Computed values

compound, symmetry, case, method, "near-Fermi-level density of states (DOS, window half-width ≈ 0.2 eV) [states/eV per atom]"
AuAgIn4 (101), #123, 15.1-Å-thick slab, hybrid DFT (HSE06), 0.370
Mg4SnSb (101), #123, 7.8-Å-thick slab, DFT (PBEsol), 0.244